RPBE//r²SCAN+rVV10 run on clean rutile-type GeO2(110), etch step *GeBr + HBr(g) → *GeBr-Br + H (on 1 O) (HBr splitting its H-Br bond; once the site has reacted with 1 HBr), 1.07 nm² slab model (remark: not checked against measurements; other bonds change too; sensitive to the slab's thickness) finished: energy of reaction (infinitely separated reactants to product) = -0.50 eV
LAK on r²SCAN geometries run on amorphous InGaZnO_x (In/Ga/Zn molar ratio 1/4/1), Ga atom (bonded to 5 O; 3.09 Å from the defect) at interstitial H (charge -1; as H on metal; nearest metals In at 1.8 Å, In at 3.0 Å, Ga at 3.1 Å, Ga at 3.2 Å and Ga at 3.2 Å) (remark: such values missed their lab check; a learned potential made the glass; usually not the lowest form at this charge; includes a lasting rearrangement of the glass) finished: ⁷¹Ga C_Q = -19.6 MHz
HISS run on a Si vacancy near the interface of Si2N2O on Si(001), 0.9 Å into the Si from interface 2, at a site bonded to 1 N + 1 O + 2 Si, Fermi level at the VBM of Si, against Si (remark: one site in one model; a broken-symmetry spin state; not checked against measurements) finished: ΔEf, charge state 0 = 2.94 eV
HSE06+rVV10 on r²SCAN+rVV10 geometries run on one Pb atom on free-standing graphene with a divacancy whose 4 rim atoms are replaced by O (remark: not checked against measurements; the highest hop lies on one face, not in the crossing) finished: trans-sheet penetration energy barrier measured from the as-landed position = 1.96 eV
HSE06 run on N replacing O near the interface of an amorphous HfO2 layer on amorphous InGaZn4O7, a-InGaZn4O7 side, 6.5 Å from interface 2, local coordination 1 Ga + 1 In + 2 Zn (remark: one site in one model; includes a wider rearrangement of the stack; not converged with the cell's size; this method missed its lab check) finished: effective correlation energy U_eff at charge state +1 = -0.42 eV, effective correlation energy U_eff at charge state 0 = -0.24 eV
r²SCAN+rVV10//rev-vdW-DF2 run on reaction Ir(C2H4)2(acac)* → Ir(C2H4)(acac)* + C2H4* on Ir(211) precovered with 2.2 Si per nm², 1.82 nm² cell, acac: acetylacetonate (remark: the same calculation in rev-vdW-DF2 missed its lab check on clean surfaces' barriers; only an estimate, as no saddle converged; the clean surface's value is doubtful; it binds differently on the clean surface) finished: TS energy shift, covered minus clean surface, gas-referenced = -0.06 eV
DD-r²SCAN run on B4 ZnO, Ag_Zn–V_O center, net magnetization 0 μB (q = +1), 1 μB (q = 0) (remark: one charge is never the lowest (negative U); such values missed their lab check) finished: relaxation energy in charge state +1, from the equilibrium geometry of charge state 0 = 1.08 eV, Huang–Rhys factor in charge state +1, starting from the geometry of charge state 0 = 83, effective phonon energy at charge +1, +1/0 configuration coordinate = 11 meV, effective phonon energy at charge 0, +1/0 configuration coordinate = 17 meV, 0 K emission peak width (FWHM) for capture of a VBM hole by the 0 charge state = 0.36 eV
RPBE ΔSCF on r²SCAN+rVV10 geometries run on bare TiN(100) surface, Ta atom (in C12H29N3Ta; bonded to 3 N, and to N of the surface) of the adsorbed product of the step Ta(NtBu)(NEt2)3 → Ta(NtBu)(NEt2)2* + NEt2*, coverage 0.86 × 10¹⁴ cm⁻² (remark: its lab check passed, but had no case like this; its calibration, in a metal, may not carry over; the product may have lower forms; less sure for a transition metal in a compound) finished: Ta 4f7/2 binding energy (referenced to the Fermi level, calibrated to one measured line) = 23.83 eV
PBEsol run on 3C-Ag, V_Ag-mediated Zn_Ag diffusion, path: the lowest for long-range travel finished: migration energy ΔEm = 0.58 eV
r²SCAN+rVV10 run on bilayer of boron phosphide on WSSe (S-W-Se from the bottom) with its upper layer shifted 7/12 of the cell's long diagonal from AbA Ac stacking, sites lettered from the bottom, anions in capitals, strained to a common lattice, AbA Ba is at 1/3 (remark: not checked against measurements) finished: relative stacking energy (reference: AbA Ba) = -13.68 meV per unit cell, interlayer spacing d (between the facing atomic planes) = 3.545 Å, electrostatic potential difference (vacuum above minus vacuum below) = 830.7 mV
TASK run on an O vacancy near the interface of orthorhombic HfO2(100) on amorphous Al2O3, 5.8 Å into the orthorhombic HfO2 from interface 2, at a site bonded to 3 Hf (remark: one site in one model; the same calculation in HSE06 missed its lab check) finished: effective correlation energy U_eff at charge state +1 = 0.52 eV, effective correlation energy U_eff at charge state 0 = 1.28 eV, effective correlation energy U_eff at charge state -1 = -0.05 eV
transition-state theory on RPBE with r²SCAN+rVV10's prefactor run on Al/Al(111), single adatom at a B-type step with alternating Al and Ta edge atoms (remark: the same calculation in r2SCAN+rVV10 missed its lab check on barriers; the added element's arrangement is assumed; the prefactor is assumed, and may be tenfold off) finished: push-out rate per path for descending the step at 25 °C = 2.2e+10 s⁻¹, push-out rate per path for descending the step at 100 °C = 5.8e+10 s⁻¹
HSE06 run on 4H-SiC (P63mc), Sc_Si–V_Si center, kk configuration on Si sites, total magnetic moment 2 μ_B for q = -1 and 3 μ_B for q = -2, metastable configuration for q = -2 (remark: the same atoms are lower as another defect; the spin is unsure; a lower electronic state was found; the pair isn't bound at some charges; such energies were too low in their lab check) finished: E_abs for electron photoemission to the conduction band from q = -2 (vertical) = 1.67 eV, vertical optical emission energy, defect to valence band, charge -2 before capture = 1.48 eV
optB86b-vdW on r²SCAN geometries run on cubic IrAl (Pm-3m), Cu_Al (remark: not checked against measurements; may not be converged with the cell's size) finished: Cu impurity formation energy, referenced to bulk Cu and bulk Al = 1.12 eV
harmonic transition-state theory on optB88-vdW//rev-vdW-DF2 run on elementary step C2H2* → 2CH* on CoSi2(110) (Co/Si-terminated) (remark: the same calculation in rev-vdW-DF2 missed its lab check on barriers) finished: base-10 logarithm of the forward reaction rate constant in s⁻¹ at 200 °C = -4.3, base-10 logarithm of the forward reaction rate constant in s⁻¹ at 300 °C = -1.2, base-10 logarithm of the forward reaction rate constant in s⁻¹ at 400 °C = 1.0, common logarithm of the rate constant of the back reaction in s⁻¹ per site, at 300 °C and unit coverages = 0.7, log10 of the reaction probability per gas-surface collision at 300 °C = 0.0
r2SCAN run on HfZrO4 (Pc), La_Zr–V_O center, on the O sublattice with 1 Hf and 2 Zr neighbours, average bond length 2.11 Å, total magnetization 0 μB for q = +1 and 1 μB for q = 0 (remark: such barriers missed their lab check, and real ones can be far lower) finished: activation barrier for capture of an electron at charge +1, Marcus model = 0.02 eV
harmonic transition-state theory on RPBE//rev-vdW-DF2 run on the reaction TiBr4* → TiBr3* + Br* on Al-terminated γ-TiAl(110) precovered with 3.7 CH3CH(CH2)CH3 per nm², 1.37 nm² cell (remark: the surface itself rearranges; may include the slab's own magnetism; the program warned about an electronic state; an adsorbed state may be short-lived; the layer rearranges into a higher form than its reference, and a lower one may exist; may include a further rebuilding of the surface; getting through the layer probably has a higher barrier; no saddle, as the path falls straight to the products; may be too fast, as any rise to the separated fragments isn't counted; the reactant is unbound in this method, so this means little) finished: base-10 logarithm of the forward reaction rate constant in s⁻¹ at 200 °C = -10.0, base-10 logarithm of the forward reaction rate constant in s⁻¹ at 300 °C = -6.3, base-10 logarithm of the forward reaction rate constant in s⁻¹ at 400 °C = -3.7
HISS run on near-interface O vacancy in GeO2/Ge(111), 1.4 Å into the amorphous GeO2 from interface 1, site bonded to 2 Ge, EF at the VBM of Ge, vs. O2 molecules (remark: one site in one model; not converged with the cell's size; not checked against measurements) finished: ΔEf, charge state +1 = 4.76 eV
transition-state theory with Eckart tunneling on PBE0-D3(BJ)//ωB97X-D3(BJ) run on protonolysis reaction Ta(NH2)3I2(g) + NH3(g) → Ta(NH2)4I(g) + HI(g) (remark: the same calculation in ωB97M-V missed its lab check on rates) finished: base-10 logarithm of the limiting high-pressure rate constant k∞ in cm³ molecule⁻¹ s⁻¹ at 100 °C = -17.6, base-10 logarithm of the limiting high-pressure rate constant k∞ in cm³ molecule⁻¹ s⁻¹ at 200 °C = -16.5, base-10 logarithm of the limiting high-pressure rate constant k∞ in cm³ molecule⁻¹ s⁻¹ at 300 °C = -15.9, base-10 logarithm of the limiting high-pressure rate constant k∞ in cm³ molecule⁻¹ s⁻¹ at 400 °C = -15.4
r2SCAN run on cubic Cu (Fm-3m), V-N pair (V on Cu's site and interstitial N), 108-site supercell, pair separation 4.08 Å, 1 common host neighbor, N coordinated by 6 Cu finished: minimum N-Cu distance = 1.90 Å
HSE06 run on hafnon (HfSiO4), P_Si–V_Si center, charge 0, spin 1/2, about C1 symmetry, nucleus: Hf with 8 O at 1.96 to 2.41 Å, 3.18 Å from the atom with the most spin (remark: the isotropic part lacks core polarization) finished: Hf-177 isotropic HFCC = -5.40 MHz, axial part (A∥ − A_iso)/2 of the ¹⁷⁷Hf hyperfine tensor = -0.23 MHz
r²SCAN on HSE06 geometries run on zircon (ZrSiO4), N_O–N_O center, charge +1, spin 1/2, about C1 symmetry, nucleus: Si with 3 O at 1.60 to 1.61 Å and 1 N at 1.78 Å, 1.78 Å from the atom with the most spin (remark: a lower, rearranged state exists; the isotropic part lacks core polarization) finished: Fermi-contact hyperfine coupling a for silicon-29 = 22.3 MHz, anisotropic ²⁹Si hyperfine constant b (A∥ = a + 2b) = -0.58 MHz
HSE06 run on hexagonal GaN, Au_Ga, charge 0, spin 1, about Cs symmetry, nucleus: Au with 4 N at 2.12 to 2.20 Å, part of the defect and with the most spin (remark: the ground state is unsure) finished: net spin within the atom's Voronoi cell = 0.627 electrons, local s-channel spin population (PAW-sphere projection) = -0.020 electrons, Np↑ − Np↓ in the atom's PAW sphere = 0.076 electrons, d-orbital spin population in the atom's PAW sphere = 0.527 electrons
harmonic transition-state theory on rev-vdW-DF2 run on reaction Ru(dmpd)2* → Ru(dmpd)* + dmpd* on Ru(0001) precovered with 1.3 dmpd per nm², 1.59 nm² cell, dmpd: 2,4-dimethylpentadienyl (remark: this method missed its lab check on clean surfaces' barriers; the saddle is mainly another motion than the bond's breaking; may be too fast, as any rise to the separated fragments isn't counted) finished: base-10 logarithm of the forward reaction rate constant in s⁻¹ at 200 °C = 2.5, base-10 logarithm of the forward reaction rate constant in s⁻¹ at 300 °C = 4.3, base-10 logarithm of the forward reaction rate constant in s⁻¹ at 400 °C = 5.7
r2SCAN run on diamond-cubic Ge (Fd-3m), Si_Ge–F_i center, at the measured lattice, charge -1, C3v symmetry, local vibrational mode: the 2nd highest of 2, 2-fold degenerate (remark: the cell may be too small; may depend on the cell's size and k-points) finished: mode kinetic energy fraction on the defect Si = 0.82, mode KE fraction on one Ge at 2.41 Å from defect Si (max. of 3 values) = 0.06, kinetic energy fraction of the mode localized on the 2nd largest contributor of the 3 Ge neighbors at 2.41 Å from the defect Si = 0.05, fraction of the mode's kinetic energy on a Ge atom 2.41 Å from the defect's Si atom (3rd largest fraction among 3 such atoms) = 0.05
r²SCAN+rVV10 run on free-standing SnO2 in the rutile structure (P42/mnm, (110) slab, thickness = 4 cation layers), 2×1 cell of 43 Å² with 1 (O → 2 Cl) exchanges per face (remark: not checked against measurements) finished: average nearest-neighbour bond length in cation plane 1 counted inwards from the surface (mean of upper and lower faces) = 2.106 Å, average nearest-neighbour bond length in cation plane 2 counted inwards from the surface (mean of upper and lower faces) = 2.061 Å
RPBE on r²SCAN+rVV10 geometries run on a shorted capacitor of polar (Pca21) Hf0.5Zr0.5O2 (111) between Ir(111) electrodes, 6 cation planes thick, ordered alloy, fcc Ir strained to fit the film, abrupt single-domain model, polarization counted from cubic fluorite, with 1/2 O removed for each outermost cation at its top interface, at the bottom electrode (remark: the same calculation in r2SCAN+rVV10 missed its lab check; includes any change in the interface's bonding) finished: switching-induced shift of the electron injection barrier (P away from minus toward the electrode) = -0.18 eV
RPBE//rev-vdW-DF2 run on CH3N(CH)CH3 adsorbed on Al/Cu-terminated θ-CuAl2(101) (remark: the same calculation in rev-vdW-DF2 missed its lab check) finished: E_form (ref. CH4(g), NH3(g), H2(g)) = 4.43 eV
HSE06+rVV10 on r²SCAN+rVV10 geometries run on isolated Zr atom on substrate-free 1H-WS2 single layer with two side-by-side through-thickness S divacancies (remark: the same calculation in r2SCAN+rVV10 missed its lab check; a lower state that displaces an atom of the sheet isn't counted) finished: adsorption energy at the most stable site, relative to the isolated atom (positive = bound) = 6.90 eV, energy of the most strongly bound site measured from the adatom state on the pristine sheet = -4.55 eV
r2SCAN run on alpha-Al2O3 (R-3c), Y_Al–V_O center, most stable geometry for each charge state (remark: the supercell may bias an open shell's anisotropy; not checked against measurements) finished: ∂E^f/∂ε_biax, (001) plane, tensile ε > 0, q = +1, EF = VBM = -249 meV/%, dE_f/dε for uniaxial stress ∥ [100] (ε > 0 in tension, q = +1, EF = E_VBM, min. over orientations) = -104 meV/%, maximum strain derivative of the defect formation energy over orientations, uniaxial tension along [100], charge state +1, Fermi level at the VBM = -65 meV/%
HSE06 on r²SCAN geometries run on a-In-Ga-O (cation ratio In:Ga = 1:1), In atom (bonded to 5 O; 2.67 Å from the defect) at an O vacancy (charge +2; the missing O was bonded to 3 In; nearest metals In at 2.7 Å, In at 2.7 Å, Ga at 2.8 Å, In at 2.9 Å and In at 3.2 Å) (remark: such values missed their lab check, which had only other elements; a learned potential made the glass) finished: C_Q(¹¹⁵In) = -206 MHz
HSE06 on r²SCAN geometries run on amorphous InGaZnO_x (In/Ga/Zn molar ratio 5/1/6), O atom (bonded to 1 In and 2 Zn; to 2 In and 2 Zn without the defect; 2.69 Å from the defect) at an O vacancy (charge +2; the missing O was bonded to 4 Zn; nearest metals Zn at 2.0 Å, Zn at 2.1 Å, Zn at 2.1 Å, Zn at 2.3 Å and Ga at 3.3 Å) (remark: such values missed their lab check; a learned potential made the glass) finished: oxygen-17 quadrupolar coupling C_Q = -5.37 MHz